crystal	symmetry	system	theory	remark	result
Nb2VC2	P4/mbm, no. 127	-	hybrid DFT (HSE06)	-	density of states N(E) averaged over approximately E_F ± 0.4 eV 0.358 states/eV per atom; Hill-averaged shear modulus G_H 160.1 GPa; Young's modulus (Voigt–Reuss–Hill average) 408.0 GPa; elastic tensor component C11 509.3 GPa; elastic tensor component C12 198.9 GPa; elastic tensor component C13 195.6 GPa
Pb7Se5Te2	C2/m	neutral Se vacancy (site 3 of 3), 42-atom cell, from the pure elements	MACE-MPA-0 (machine-learned potential)	-	E_f 1.7 eV
Ca3Ag2Ge4	C2/m, no. 12	Ga-on-Ge substitution (Ga_Ge) (3-fold site), substitution level 1/12	DFT-PBEsol	-	density of states N(E) averaged over approximately E_F ± 0.4 eV 0.386 states/eV per atom
Sr2Cu3Ga4Ge	P-4m2, no. 115	-	r2SCAN+rVV10	-	density of states N(E) averaged over approximately E_F ± 0.4 eV 0.369 states/eV per atom
CoPt2Cu2(11-20)	R3m, no. 160	t_film = 5.3 Å	DFT-PBEsol	-	electron work function 4.9 eV
PdNi4	-	(100)-oriented film, slab thickness ca. 7 Å, Miller indices {211} in the underlying cubic lattice, Co substitution at the outermost Ni positions	DFT-PBEsol	-	density of states N(E) averaged over approximately E_F ± 0.2 eV 1.663 states/eV per atom; spin polarization near the Fermi level -79.33 %; largest atomic spin magnetic moment 1.906 Bohr magnetons
PdCuAl2	P4/mmm, no. 123	Pt-on-Cu substitution (Pt_Cu), substitution level 1/8	DFT (r2SCAN)	-	density of states N(E) averaged over approximately E_F ± 0.4 eV 0.206 states/eV per atom
In5N4P(11-20)	R3m, no. 160	t_film = 3.6 Å	hybrid DFT (HSE06)	doubtful: it includes the strain energy of another functional's geometry	specific surface energy 0.8 J/m²
P2S3	Pmn2_1, no. 31	freestanding sheet, 1 layer thick	rVV10	doubtful	hole eff. mass (directional harmonic avg.) 1.686 m_e
ordered CoGa0.2Al0.8(110)	P4/mmm, no. 123	t_film = 6.0 Å	hybrid DFT (HSE06)	-	density of states N(E) averaged over approximately E_F ± 0.2 eV 0.362 states/eV per atom
Mg2Cd5Se2Te5	Cm	-	AM05	-	calculated widest band gap in the vicinity of the Fermi level 0.583 eV; calculated energy gap between occupied and unoccupied states 0.583 eV
CaNbIr2Zn	F222	-	MACE-MPA-0 (machine-learned potential)	-	V/N 19 Å³ per atom